- CrN₂Ta in Imm2: AM05 (remark: doubtful: it includes the strain energy of another functional's geometry) formation energy per atom -0.88 eV atom⁻¹
- Al₈Cu₂IrPt in C222: MACE-MPA-0 (machine-learned potential) formation energy per atom -0.47 eV atom⁻¹
- CoNiPt₂ in Cmmm: DFT (PBE) formation energy per atom -0.09 eV atom⁻¹
- Ge₂PdRu in P2₁: DFT-LDA formation energy per atom -0.33 eV atom⁻¹